Calculated properties

The reaction Al* + 3 F* + 3 CF3COOH(g) → Al vacancy + Al(CF3COO)3(g) + 3 HF(g) at a top Al atom (originally bonded to 3 O and 3 F) on fluorinated α-Al2O3(0001) with 15.3 F/nm² (A = 1.37 nm² per surface cell) was studied in rev-vdW-DF2//r²SCAN+rVV10 (remark: r2SCAN+rVV10 missed its lab check on which materials etch), where its energy of the overall reaction per atom removed equals 4.13 eV. The band of the Si-O stretch of OH bonded to Si (mixed with the motion of the slab's own bonds; bend of OH bonded to Si; the higher in wavenumber of 2 such; 4 modes per cell) at the reacting site before the step Ga-O-H* + HfCl4 → Ga-O-HfCl3* + HCl (earlier: GaMe3 binds at O-H and loses Me as CH4, then H2O replaces the grafted group's Me with OH, releasing CH4 (twice)) on α-cristobalite SiO2(101) with a single-silanol density of 4.9 nm⁻² (A_cell = 1.6 nm²) was studied in PBEsol (remark: not checked against measurements; another conformer than in r2SCAN+rVV10), where its IR intensity per cell with the field normal to the surface equals 34 km/mol. An O atom (bonded to 2 In and 1 Ga; to 2 In, 1 Ga and 1 Zn without the defect; 2.73 Å from the defect) at an O vacancy holding two H (charge 0; as two H on metals; the missing O was bonded to 2 In, 1 Ga and 1 Zn; nearest metals In at 2.0 Å, Ga at 2.3 Å, Zn at 2.6 Å, In at 2.6 Å and Zn at 3.5 Å) in low-density a-InGaZnO4 model with ρ = 4.75 g·cm⁻³ was studied in LAK on r²SCAN geometries (remark: such values missed their lab check; a learned potential made the glass; includes a lasting rearrangement of the glass), where its ¹⁷O NMR quadrupolar coupling parameter C_Q equals 2.90 MHz. Within HSE06 on r²SCAN geometries, an O atom (bonded to 3 In and 1 Zn; 3.97 Å from the defect) at an O vacancy holding one H (charge -1; as H on metal; the missing O was bonded to 3 In; nearest metals In at 1.8 Å, In at 2.1 Å, In at 2.7 Å, In at 3.5 Å and In at 3.6 Å) in amorphous In-Zn oxide (In:Zn = 2:1) (remark: such values missed their lab check; a learned potential made the glass; it may ionize in a larger cell; metals trap two of the electrons, and in HSE06 such forms are almost never as stable as charge +1) is found to have a ¹⁷O NMR quadrupolar coupling parameter C_Q of 1.72 MHz. Within PBEsol, Sc diffusion in bulk hcp Ru (remark: the same calculation in r2SCAN missed its lab check) is found to have a diffusion barrier of the Sc_RuV_Ru pair of 2.40 eV. Within transition-state theory on RPBE with r²SCAN+rVV10's prefactor, a Nb monomer on Ir(100) (remark: the same calculation in r2SCAN+rVV10 missed its lab check on barriers) is found to have a single-path hopping rate in the most favorable direction at 25 °C of 2.3e-08 s⁻¹, a single-path hopping rate in the most favorable direction at 100 °C of 0.00025 s⁻¹, a single-path hopping rate in the most favorable direction at 250 °C of 9.9 s⁻¹ and a single-path hopping rate in the most favorable direction at 400 °C of 3500 s⁻¹. Within PBEsol, the step along [1-10] on the (110) surface of MoSi2 (C11b structure, unreconstructed, one layer high, from the vicinal (3 3 -2) surface with terraces 11.7 Å wide, second lowest-energy edge termination in PBEsol at midway chemical potentials, whose least coordinated atom is Si with 5 neighbours, stoichiometric) (remark: such dipoles came out smaller than the few measured ones) is found to have a step-induced dipole moment μ per edge repeat (μ > 0 lowers the work function) of -0.240 D. A Zn atom (bonded to 5 O; 3.81 Å from the defect) at an O vacancy (charge 0; the missing O was bonded to 1 In, 1 Ga and 1 Zn; nearest metals Ga at 1.7 Å, Zn at 1.7 Å, In at 2.2 Å, In at 3.0 Å and Zn at 3.3 Å) in non-crystalline In–Ga–Zn oxide with [In]:[Ga]:[Zn] = 2:1:3 was studied in r2SCAN (remark: such values missed their lab check; a learned potential made the glass), where its C_Q(⁶⁷Zn) equals 6.9 MHz and its ηQ equals 0.58. the TS for inward diffusion of H at Ti(0001) (θ_H = 1.9 atoms/nm², between the lowest surface minimum and the lowest subsurface minimum at depth ≤ 2.15 Å) was studied in rev-vdW-DF2 (remark: magnetic, but relaxed without spin), where its frequency ν of the softer of the two H vibrations perpendicular to the diffusion path, host held fixed equals 997 1/cm and its higher frequency of the two H modes orthogonal to the reaction coordinate in a rigid host equals 1743 1/cm. Within PBEsol on HSE06 geometries, a manganese interstitial defect in Ge (at the measured lattice, charge +1, spin 2, about C3v symmetry, nucleus: Ge with 4 Ge at 2.45 Å, 4.91 Å from the atom with the most spin) (remark: the isotropic part lacks core polarization) is found to have an isotropic ⁷³Ge hyperfine constant of 4.48 MHz and a b(⁷³Ge) (hyperfine tensor with A∥ = a + 2b) of -0.10 MHz. A nitrogen self-interstitial in AlN (spin state with total moment 1 μB for defect charge 0 and 0 μB for defect charge -1) was studied in DD-r²SCAN, where its (0/-1) CTL above the VBM equals 3.23 eV and its (0/-1) CTL below the CBM equals 3.41 eV. a freestanding (011)-oriented nonpolar Pbcn HfO2 thin film with a thickness of 3 cation layers (indexed with a = 4.9 Å, b = 5.7 Å, c = 5.2 Å, no adsorbates) was studied in r²SCAN+rVV10 (remark: not checked against measurements; it may have no barrier to the lower form; only metastable), where its avg. O bond length (O CN = 2, higher-E_vac side) equals 1.97 Å, its Bader charge averaged over O atoms bound to 2 cations on the face of higher vacuum level equals -1.26 e, its avg. O bond length (O CN = 3, higher-E_vac side) equals 2.11 Å and its Bader charge averaged over O atoms bound to 3 cations on the face of higher vacuum level equals -1.30 e. The band of the Si-N stretch of NH2 bonded to Si (2 modes per cell) at the reacting site before the step N-H* + SiMe3Cl → N-SiMe2Cl* + CH4 on β-Si3N4(0001) with surface densities of 6.0 nm⁻² for NH2 and 6.0 nm⁻² for NH (A_cell = 1.5 nm²) was studied in rev-vdW-DF2 (remark: not checked against measurements), where its IR intensity per cell with the field normal to the surface equals 39 km/mol. Within PBEsol on HSE06 geometries, a complex of substitutional magnesium on the gallium site and substitutional aluminum on the gallium site in beta-Ga2O3 (No. 12) (0 charge state, spin-1/2, at Ga sites with 6 and 6 O neighbors at average distances of 2.00 and 2.00 Å respectively, near-C1 symmetry) is found to have an integrated spin density summed over all Al sites of -0.01 electrons, an integrated spin density summed over all Ga sites of -0.01 electrons, an integrated spin density summed over all Mg sites of 0.00 electrons and an integrated spin density summed over all O sites of 1.02 electrons. The solute Pt on the (110) surface of Mo (Im-3m) (unreconstructed, with the step along [1-11], on the vicinal (5 4 -1) surface with terraces 11.5 Å wide, one Pt per 8.1 Å of step, with Pt in place of a top-layer Mo atom in the terrace's middle) was studied in PBEsol, where its z − z(unrelaxed terrace) equals -0.11 Å and its shortest Pt-Mo interatomic distance equals 2.68 Å. Substitutional gold on the hafnium site in ordered Hf0.5Zr0.5O2 (No. 7) (polar orthorhombic phase, Hf and Zr in alternate (001) planes, charge -2, spin 1/2, about C1 symmetry, nucleus: Zr with 7 O at 2.05 to 2.23 Å, 3.44 Å from the atom with the most spin) was studied in PBEsol on HSE06 geometries (remark: hardly checked against measurements for such a metal; the isotropic part is numerically unsure by about 3 MHz; the isotropic part lacks core polarization), where its isotropic component of the ⁹¹Zr hyperfine tensor equals 2.98 MHz. Within r²SCAN+rVV10//rev-vdW-DF2, the reaction Ni(CH2CHCH2)(Cp)* → Ni(Cp)* + CH2CHCH2* on Ni/Si-terminated NiSi(111) precovered with 2.6 H per nm² (1.16 nm² cell) (remark: the same calculation in rev-vdW-DF2 missed its lab check on clean surfaces' barriers; the barrier may be too high, as the path starts above the reactants' lowest state; the layer rearranges into a higher form than its reference, and a lower one may exist) is found to have a TS energy vs. gas-phase reactant of -0.52 eV and a change in transition-state energy from the clean surface, with both energies relative to the gas of 1.14 eV. Within PBE0-D3(BJ)/SMD//B3LYP-D4, HCl attack on a GeH2(OH)-SeGeH3 cluster representing GeSe with Ge–Se bond rupture in aqueous medium (3 extra explicit H2O, [preassociated etchant] = 1 M, associative mechanism) (remark: this method missed its lab check) is found to have a largest free energy barrier at 25 °C measured from the reactants or any preceding minimum of 55.8 kJ/mol and a lg(k/s⁻¹) per bond from Eyring theory at 25 °C and c(preassociated etchant) = 1 mol/L of 3.0. Within rev-vdW-DF2, the decomposition of chemisorbed or physisorbed CoH(PF3)3 to surface-bound Co(PF3)3 and H on Co/Si-terminated CoSi2(110) is found to have a Co–H distance in the transition state, breaking bond of 2.17 Å, a TS imaginary mode frequency with a frozen slab (absolute value) of 500 1/cm, a q_Bader(ads) at the TS of -0.36 e and a zero-point energy correction to the forward activation energy of -0.06 eV. the third intermediate in the aqueous cleavage of the Si-N bond of Si(NH2)2F-N(SiH3)2 (a cluster model of silicon nitride) by H3PO4 with H3O⁺ (3 further explicit waters, etchant at 1 mol/L, its parts already together, associative path; at this point: adduct) was studied in B3LYP-D4/C-PCM, where its r(Si–N_leaving) equals 1.795 Å. One impact of a neutral 25 eV F atom on clean Si(100) surface with the p(2×2) buckled-dimer reconstruction (incident at 90° to the surface plane, undeflected path 1.79 and 0.84 Å from Si atoms at the top and 1.4 Å below it, respectively, target temperature 0 K, depth increasing inward from the highest host atom) was studied in r²SCAN molecular dynamics (remark: one trajectory, not a mean), where its projectile depth d(t = 0.6 fs) equals -2.81 Å, its projectile depth d(t = 4.4 fs) equals -2.18 Å, its projectile depth d(t = 8.2 fs) equals -1.55 Å, its projectile depth d(t = 12 fs) equals -0.92 Å, its projectile depth d(t = 15.7 fs) equals -0.29 Å and its projectile depth d(t = 19.5 fs) equals 0.34 Å. Within DD-PBE0 on HSE06 geometries, a complex of substitutional calcium on the zirconium site and substitutional carbon on the oxygen site in monoclinic ZrO2 (charge -1, spin 1/2, on the O site with 3 Zr at a mean 2.09 Å, about C1 symmetry, nucleus: Zr with 7 O at 2.05 to 2.27 Å, 3.13 Å from the atom with the most spin) (remark: the isotropic part lacks core polarization) is found to have a ⁹¹Zr dipolar hyperfine term T (A∥ = a_iso + 2T) of -2.15 MHz. An O atom (bonded to 3 In and 1 Zn; 3.99 Å from the defect) at interstitial H (charge -1; as a hydroxyl; nearest metals In at 2.5 Å, In at 2.5 Å, Zn at 2.5 Å, In at 2.8 Å and In at 3.0 Å) in non-crystalline In–Ga–Zn oxide with [In]:[Ga]:[Zn] = 4:1:1 was studied in r2SCAN (remark: such values missed their lab check; a learned potential made the glass; metals trap two of the electrons, and in HSE06 such forms are almost never as stable as charge +1; includes a lasting rearrangement of the glass), where its ¹⁷O NMR quadrupolar coupling parameter C_Q equals -2.18 MHz and its ηQ equals 0.31. Within HSE06, substitutional cobalt on the silicon site in zinc-blende SiC (3C polytype, charge 0, spin 1/2, about Cs symmetry, nucleus: Co with 4 C at 1.93 to 1.94 Å, part of the defect and with the most spin) (remark: not checked against measurements) is found to have a cobalt-59 electric quadrupole coupling constant eQV_zz/h of -101 MHz and a quadrupolar asymmetry parameter ηQ of 0.08.